Computed values

Within DFT-PBE, Hf2TiSnO8 (space group P2) is found to have a K0 of 171 GPa.
A C substitutional on N (site 3 of 4) in ScIn3N4 (space group Pm) (25% C) was studied in DFT-r2SCAN, where its a-axis lattice constant equals 5.806 Å, its b lattice parameter equals 3.479 Å, its cell parameter along the c axis equals 6.217 Å and its change in cell volume per atom equals 2.306 %.
Measurements on GaP (cubic, F-43m) find an electron affinity of 4 eV. The (11-20) face of wurtzite GaP (9.7 Å film) was studied in DFT-PBE, where its conduction band minimum below the vacuum level equals 3.87 eV.
A Cl substitutional on S (site 1 of 4) in InGa3S4 (space group P3m1) (1 in 16) was studied in PBE+D3(BJ), where its a-axis lattice constant equals 3.634 Å, its cell parameter along the c axis equals 15.85 Å, its average bond length at the dopant site (3 nearest neighbors) equals 2.741 Å and its change in cell volume per atom equals 0.804 %.
Within r²SCAN+D3(BJ)-ATM, the (010) face of Cu2GeSe3 (space group Cc) (11.9 Å film) is found to have an IP of 4.90 eV.
Within DFT-r2SCAN, the (001) face of B-Ta2O5 (5.4 Å film) is found to have an IP of 7.81 eV.
Within MACE-MPA-0 (machine-learned potential), the (11-20) face of MgZnO2 (space group P3m1) (9.8 Å film) is found to have a surface energy per unit area of 1.13 J/m^2.
Within DFT-PBE, a neutral Al vacancy in LaAlSi (space group I41md) (30-atom cell) is found to have an average outward relaxation of the first-neighbor shell around the defect of -0.026 Å and a max. displacement of host atoms of 0.072 Å.
A sheet of InSe (space group R3m) (3 layers) was studied in optB88-vdW, where its IP equals 5.71 eV.
Within LDA+SOC, a freestanding sheet of PtS2 (space group P-3m1) (2 layers) is found to have a conduction band minimum below the vacuum level of 4.97 eV.
Within PET-OMat-S (machine-learned potential), ZnAlCrS4 (space group Imma) is found to have an E_form of -0.90 eV/atom.
The (001) face of Ta2NbC3 (space group I4/mmm) (6.7 Å film) was studied in PET-OMAD-S (machine-learned potential), where its surface energy per unit area equals 1.63 J/m^2.
AlGaN2 (space group R-3m) was studied in r²SCAN+D3(BJ), where its c44 equals 164.1 GPa, its Poisson's ratio (Voigt–Reuss–Hill average) equals 0.204, its longitudinal acoustic velocity (polycrystalline average) equals 9.441 km s⁻¹, its isotropic aggregate VS equals 5.754 km s⁻¹ and its Debye characteristic temperature from elastic data equals 919.5 K.
A Fe substitutional on Ni in CaF2-type NiSi2 (1 in 16) was studied in DFT-r2SCAN (remark: doubtful), where its substitution energy E_sub equals -0.36 eV.
ScGeSbTe4 (space group R3m) was studied in rev-vdW-DF2, where its a-axis lattice constant equals 4.200 Å, its cell parameter along the c axis equals 41.21 Å, its volumetric mass density equals 5.933 g/cm^3, its average distance from each atom to its closest neighbor equals 2.911 Å and its Sc–neighbour distance averaged over the 6 closest atoms equals 2.943 Å.
Within DFT-PBEsol, a neutral Mo vacancy in Cr3Si-type Mo3Os (32-atom cell, Os-rich) is found to have an E_form of 2.63 eV.
Within DFT (LDA), the (001) face of RuPd2NiGe2 (space group P-4m2) (12.8 Å film) is found to have a D(E) averaged from about 0.2 eV below to about 0.2 eV above EF of 0.889 states/eV per atom.
The (001) face of ZrGeO4 (space group I41/a) (7.9 Å film) was studied in DFT-HSE06, where its IP equals 8.70 eV.
Within SCAN, a neutral O interstitial in CdS (space group I-4m2) (under +2% of biaxial strain in the (001) plane, 32-atom cell, Cd-rich) (remark: doubtful: it includes the strain energy of another functional's geometry) is found to have an E_form of -0.09 eV.
A neutral S vacancy (next to 1 Cd and 3 Zn) in Cd2Zn3S4Se (space group Cm) (30-atom cell) was studied in DFT-PBE, where its computed widest DOS gap near the Fermi level EF equals 1.374 eV and its computed HOMO-LUMO gap equals 1.374 eV.
Neutral interstitial C in fcc Ag (27-atom cell) was studied in DFT-PBEsol (remark: doubtful), where its D(E) averaged from about 0.4 eV below to about 0.4 eV above EF equals 0.306 states/eV per atom.
TiPt2Se6 (space group P-3m1) was studied in PBE+D3(BJ), where its a-axis lattice constant equals 3.688 Å and its cell parameter along the c axis equals 15.66 Å.
TaNb3AsP3 (space group Cm) was studied in DFT-PBE, where its D(E) averaged from about 0.4 eV below to about 0.4 eV above EF equals 0.249 states/eV per atom.
Within DFT-r2SCAN, the (010) face of NiSi (space group Pmmn) (13.1 Å film) is found to have an average distance from each atom to its closest neighbor of 2.308 Å, a slab thickness between the outermost nuclei of 11.40 Å and a shortest interatomic distance of 2.255 Å.
A freestanding sheet of Zr2PtSe2S4 was studied in MS2, where its computed VBM–CBM gap equals 1.39 eV.
Within SevenNet-l3i5 (machine-learned potential), the neutral Ba self-interstitial in Ba2ZrSnO6 (space group P4/mmm) (30-atom cell, from the pure elements) is found to have an E_form of 8.57 eV.
Within rev-vdW-DF2, W2Mo2SeTe7 (space group Pm) is found to have an E_form of -0.21 eV/atom.
A sheet of WSTe (space group P63mc) (1 layer) was studied in WC (remark: doubtful), where its conduction band minimum below the vacuum level equals 3.10 eV.
Within WC, TiGeO4 (space group Cmmm) is found to have a computed VBM–CBM gap of 1.19 eV.
A neutral Se-on-W antisite in WMoSe4 (space group P-3m1) (36-atom cell) was studied in PBE+D3(BJ), where its average outward relaxation of the first-neighbor shell around the defect equals 0.124 Å and its max. displacement of host atoms equals 0.177 Å.
Within DFT-r2SCAN, the (010) surface of TiWGa6 (space group C2/m) (7.6 Å film) is found to have a D(E) averaged from about 0.2 eV below to about 0.2 eV above EF of 0.566 states/eV per atom.
Within PBE+D3(BJ), CdSiS3 (space group P3m1) is found to have a N(EF) of 0.313 states/eV per atom.